With hybrid DFT (HSE06), we obtain for Nb3MoCN2 (Immm) a ΔE<sub>f</sub> of -0.83 eV atom⁻¹. Calculations on CrAl<sub>3</sub>Ga (R-3m, no. 166) with hybrid DFT (HSE06) yield an arithmetic mean of the Voigt and Reuss shear moduli of 74.52 GPa, an isotropic Young's modulus in the Voigt–Reuss–Hill (VRH) scheme of 179.1 GPa, a maximum zone-centre vibrational frequency of the computational cell of 430.0 cm-1, a ν (Hill average) of 0.202, a polycrystalline longitudinal sound velocity of 7.251 km s⁻¹ and an isotropic aggregate V<sub>S</sub> of 4.432 km s⁻¹. With DFT (LDA), we obtain for La<sub>2</sub>CdCu (P4/mmm, no. 123) a lowest Γ-point phonon frequency excluding acoustic modes (imaginary reported as negative) of 73.43 cm-1. Calculations on InAl2NAs2 (Imm2) (on the lattice of InAl2NP2) with hybrid DFT (HSE06) yield a calculated minimum direct band gap of 1.122 eV.